* Ge_Sn in free-standing monolayer SnO: rev-vdW-DF2 (remark: an unsure charge correction; such values missed their lab check) transition level above valence band (-1/-2) 3.64 eV, transition level below conduction band (-1/-2) -0.59 eV, transition level relative to the vacuum level (-1/-2) -1.95 eV, transition level above valence band (+2/0) 0.02 eV, transition level below conduction band (+2/0) 3.03 eV, transition level relative to the vacuum level (+2/0) -5.56 eV
* 4H-SiC, (B_{Si} + V_{C}) complex, 4H polytype, charge +1, on the C site with 4 Si at 1.88 to 1.90 Å and the Si site with 4 C at 1.89 to 1.90 Å, atom: C with 1 B at 1.64 Å and 3 Si at 1.91 to 1.92 Å, 1.6 Å from the defect: PBEsol ΔSCF on r2SCAN geometries (remark: such values missed their lab check) core-level C 1s binding-energy shift (relative to the same site in the perfect crystal) 0.47 eV, core-level C 1s binding-energy shift (relative to the mean over C's sites in the perfect crystal) 0.49 eV
* low-density non-crystalline InGaZnO4 (mass density 5.53 g/cm³), O atom (neighbours Ga at 1.96 Å (which has 5 O), Zn at 1.96 Å (4 O), In at 2.17 Å (5 O), In at 2.22 Å (5 O); 2.54 Å from the defect) at interstitial H (charge -1; as H on metal; nearest metals In at 1.9 Å, In at 2.0 Å, Zn at 2.2 Å, Ga at 3.2 Å and Zn at 3.3 Å): HSE06 on r2SCAN geometries (remark: such values missed their lab check; a learned potential made the glass; usually not the lowest form at this charge; the sign means little, as η is near 1) quadrupole coupling C_Q of ¹⁷O 2.20 MHz, field-gradient asymmetry η 0.93
* clean Si(001)-2×1, with one Ga atom in the nearest like top site that isn't bonded to the site, reaction AsH3(g) → AsH2* + H* (dissociative adsorption) at the two atoms of one dimer (bare Si and bare Si), 2.36 nm² cell: HSE06-D3(BJ)//r2SCAN+rVV10 (remark: r2SCAN+rVV10 missed its lab check on barriers) activation barrier (from the adsorbed state) 0.60 eV, transition-state energy (relative to the separated reactants) -0.47 eV, reverse barrier 2.12 eV